{"formula": "Na2MgCd", "sg": "P63/mmc", "case": "+3% uniaxial strain along [1-100]", "xc": "MACE-MPA-0 (machine-learned potential)", "lowest optical phonon at the zone centre (negative if imaginary) [cm⁻¹]": 40.22}